Computed values

Formula  System  Functional  Remark  Absolute electrostatic potential step across an isolated α-In$_2$Se$_3$-type Ga$_2$Te$_3$ layer on this lattice [V]
bilayer Ga$_2$Te$_3$ in the α-In$_2$Se$_3$ structure, fourfold sides facing inward, on the sliding path from AcBbA BcCaB to AcBbA CaAbC stacking  registry given bottom first, anions in caps  r2SCAN+rVV10  not checked against measurements  0.88